PBEsol gives stumpflite (PtSb) (compare: mixture) a DFT energy gap at the PBEsol level of 0.00 eV. As measured, PtSb (P63/mmc) has a band gap of 0 eV (B8_1, a metal, no gap).
PBEsol gives Nb2AlC MAX phase (compare: mixture) a DFT energy gap at the PBEsol level of 0.00 eV. When it is measured, the band gap is 0 eV (MAX phase, a metal, no gap).